At the SevenNet-l3i5 (machine-learned potential) level, Fe4Al3GaGe4 in I4mm, #107 shows a bulk modulus B0 of 129 GPa.

At the DFT (PBEsol) level, WNb2C3 in Cm, #8 shows a lowest optical phonon frequency at Γ (imaginary shown as negative) of 161.5 1/cm, an electron-phonon coupling parameter of 0.794 and a mean free path of electrons at 300 K of 2.718 nm.

According to HISS, Ca4AgAs in P2/m, #10 has a calculated bandgap energy of 0.00 eV.

According to DFT-LDA, ordered GeS1.25Te0.75 in P3m1, #156 has a formation energy of -0.17 eV/atom.

According to PET-OMat-S+D3(BJ) (machine-learned potential), NaZnSH in R-3m, #166 has a formation energy of -0.70 eV/atom.

At the rev-vdW-DF2 level, Po3TeCl4 in Cm, #8 shows an orientationally averaged effective hole mass (harmonic average) of 1.410 m0.

At the PET-MAD-S 1.6+D3(BJ) (machine-learned potential) level, Ga2Al4P3Sb3 in P-4m2, #115 shows a C44 of 46.78 GPa, an isotropic Poisson ratio (VRH) of 0.265, a Vickers hardness (empirical model) of 5.450 GPa, a vL (polycrystal) of 5.288 km/s, an aggregate shear-wave velocity VS of 2.991 km/s and an elastic Debye temperature θD of 342.4 K.

According to mBEEF, ordered W1.5Mo1.5Al in R32, #155 has a DOS within ~0.2 eV of EF of 0.429 states/eV per atom.